Simulation summary

DFT (r2SCAN) run on AlAs (aluminum arsenide) (space group F-43m), (100) equi-biaxial tensile straining with free Poisson relaxation perpendicular to the plane finished: d(Al–As) of the most stretched bond at biaxial strain ε = 10% = 2.545 angstrom, d(Al–As) of the most stretched bond at biaxial strain ε = 12% = 2.564 angstrom, d(Al–As) of the most stretched bond at biaxial strain ε = 14% = 2.583 angstrom, d(Al–As) of the most stretched bond at biaxial strain ε = 16% = 2.605 angstrom, d(Al–As) of the most stretched bond at biaxial strain ε = 18% = 2.626 angstrom, d(Al–As) of the most stretched bond at biaxial strain ε = 20% = 2.643 angstrom